We ran HISS on a Ga vacancy near the buried interface between amorphous Al2O3 (top) and amorphous InGa3Zn2O8 (bottom) (2.2 Å into the amorphous InGa3Zn2O8 from interface 1) (remark: one site in one model; shallow levels aren't counted; the defect moves or rebonds away from this site; includes a wider rearrangement of the stack) and found that its preferred charge state for a Fermi level at the valence band top of amorphous InGa3Zn2O8 is 2 e and its thermodynamically stable charge state for EF at the a-InGa3Zn2O8 CBM is -3 e.
We ran r2SCAN meta-GGA on an O vacancy with 2 of its neighboring O swapped for 2 N, near the a-HfO2/a-InGa3Zn2O8 interface (0.2 Å into the amorphous HfO2 from interface 1) (remark: one site in one model; shallow levels aren't counted; includes a wider rearrangement of the stack; the defect moves or rebonds away from this site; a nearby site is lower; a lower state of another sort isn't counted) and found that its preferred charge state for a Fermi level at the valence band top of amorphous InGa3Zn2O8 is 4 e and its thermodynamically stable charge state for EF at the a-InGa3Zn2O8 CBM is 3 e.